1. Y3Cu2Pd2Ga4 (Cm): r²SCAN avg. distance from Pd to its 6 NNs 2.699 Å, avg. distance from Cu to its 6 NNs 2.670 Å
2. GdInNi$_{2}$Pd$_{2}$ (#44): PBEsol avg. distance from Pd to its 6 NNs 2.591 Å